r²SCAN+rVV10 run on (101)-oriented alpha-cristobalite SiO2 with 4.9 Q3 Si-OH surface sites per nm², gain peak (mostly the C-C stretch of CH3 bonded to C) in the infrared difference spectrum (after less before, reacting groups only, field normal to the surface, 20 cm-1 line width) of the step O-H* + Ru(EtCp)(dmpd) → O-Ru(dmpd)* + EtCpH (dmpd = 2,4-dimethylpentadienyl), in-plane cell area of 1.6 nm² (remark: such values missed their lab check in r2SCAN+rVV10; the product may have lower forms) finished: harmonic frequency = 1301 cm-1